A neutral H interstitial in Sc3SiS2 (Immm) (30-atom cell) was studied in r2SCAN, where its density of states within about 0.4 eV of the Fermi energy equals 0.318 states/eV per atom.

Within v2-sregTM, tetragonal ZnSrBa₂ (#123) is found to have a density of states within about 0.4 eV of the Fermi energy of 1.148 states/eV per atom.

A (1 1 0)-oriented surface of tetragonal La₃Ba (#123) (t_film = 5.2 Å) was studied in HISS, where its calculated bandgap energy equals 0.00 eV.

A (1 1 0)-oriented surface of orthorhombic Bi₂MgSr₂ (#36) (t_film = 4.7 Å) was studied in optPBE-vdW, where its EA equals 3.07 eV.

Within r2SCAN, B substituting for C in Hf3CSb (Cmcm) (1 in 6) is found to have an energy of substitution of 0.69 eV.

Within PBEsol, Ni substituting for Ag in Au3Ag2In3 (P63/mcm) (1 in 8) is found to have a density of states within about 0.4 eV of the Fermi energy of 0.308 states/eV per atom.

Within r2SCAN+rVV10, neutral He in an interstitial position in trigonal vanadium dibromide (#164) (27-atom supercell, V-rich conditions) (remark: not the ground state) is found to have a ΔE_f of 0.36 eV.

Within r2SCAN+rVV10, a two-dimensional structure of monoclinic Mn₂TiS₆ (#12) (layer number N = 1) is found to have a largest atomic spin magnetic moment of 3.061 μB.

A Ge dopant on an As site (3-fold site) in triclinic In₂SrBa₂As₄ (#2) (1-in-16 replacement) was studied in PBEsol+D3(BJ) (remark: doubtful: it includes the strain energy of another functional's geometry), where its energy of substitution equals 0.78 eV.

A neutral vacant Se site (site 1 of 2) in monoclinic Sn₅Se₄ (#14) (36-atom supercell, Sn-rich conditions) was studied in optB88-vdW (remark: doubtful: it includes the strain energy of another functional's geometry), where its ΔE_f equals 0.43 eV.

A (112̄0)-oriented surface of trigonal NbZrCAs (#164) (t_film = 5.0 Å) was studied in optB88-vdW, where its WF equals 4.15 eV.

As measured, ZnSnO3 (R3c) has a band gap of 3.4 eV. Within r2SCAN+rVV10, LN-type zinc tin trioxide is found to have a calculated widest band gap in the vicinity of the Fermi level of 1.981 eV and a calculated gap between the highest occupied and lowest unoccupied levels of 1.981 eV.